Calculated properties

low-density amorphous InGaZnO4 (mass density 5.53 g/cm³) containing an H_i defect, 168-atom sample no. 7 by HSE06 (relaxed in HSE06) (remark: a learned potential made the glass; the activation energy is too high, to judge by measurements) => long-range diffusion barrier relative to the most stable site, q = +1 1.28 eV